DFT results

According to r²SCAN+rVV10 on rev-vdW-DF2 geometries, an ordered monolayer of the sulfonic acid C18H38O3S (R-SO3H → RSO3* + ½ H2, R = octadecyl) on clean cobalt (0001) surface (Γ = 3.17 molecules nm⁻², 1/cell) (remark: not checked against measurements; uncertain by about 0.2 μB) has a ΔM_spin of the FM slab upon adsorption of 0.6 μB per molecule.